Within LDA, a neutral P vacancy defect (VP) (site 2 of 8) in ordered In₀.₃₇₅Ga₀.₅Al₀.₁₂₅P (space group Pm, #6) (periodic cell with 32 atoms) (remark: doubtful) is found to have a calculated largest spacing between adjacent energy levels near the Fermi level of 0.325 eV.
Au incorporated on the Rh sublattice (AuRh) in RhPt₃ (space group I4/mmm, #139) (site fraction 1/8) was studied in mBEEF, where its electronic density of states near the Fermi level (within about 0.4 eV) equals 1.506 states/eV per atom.
Within r2SCAN, the (100) surface of NaAuSe₂ (space group P2₁/c, #14) (slab thickness = 13.6 Å) is found to have an IP of 5.49 eV.
Within N12-SX, a 2D sheet of CoTeBr (space group C2/m, #12) (2L) is found to have a calculated minimum direct band gap of 1.928 eV.
Within LDA, the (110) surface of YZn₄Ga₂ (space group Cmmm, #65) (slab thickness = 3.9 Å) is found to have an electronic density of states near the Fermi level (within about 0.2 eV) of 0.577 states/eV per atom.
Ti3CrCN3 (space group R3m) was studied in HSE06, where its highest spin moment of any atom equals 2.442 μB.
The (110) surface of Ta4Rh (space group I4/m) (10.1 Å film) was studied in HSE06, where its WF equals 4.03 eV.
A neutral As-on-In antisite (site 7 of 7) in In7GaAsSb7 (space group Cm) (48-atom cell) was studied in LDA, where its calculated E_LUMO − E_HOMO equals 0.000 eV.
Within HSE06, Sn incorporated on the Sb sublattice (SnSb) (next to 4 Al) in ordered In₀.₄Al₀.₆As₀.₆Sb₀.₄ (space group Imm2, #44) (site fraction 1/10) is found to have a calculated largest spacing between adjacent energy levels near the Fermi level of 0.877 eV and a calculated E_LUMO − E_HOMO of 0.000 eV.
AgCu₂AsSe₃S (space group Cm, #8) was studied in MACE-MPA-0 (machine-learned potential), where its cell volume per atom equals 22.6 Å3/atom.
LiTiTe₂ (space group P3̄m1, #164) was studied in HSE06 (remark: doubtful: it includes the strain energy of another functional's geometry), where its ΔH_f equals -1.04 eV per atom.
Within r2SCAN+D3(BJ)-ATM+SOC, neutral antisite Bi on the Zr sublattice (BiZr) (next to 3 Bi, 2 Ga and 10 Zr) in Zr₁₀Ga₃Bi₃ (space group P6̄2m, #189) (periodic cell with 32 atoms) is found to have an electronic density of states near the Fermi level (within about 0.4 eV) of 0.638 states/eV per atom.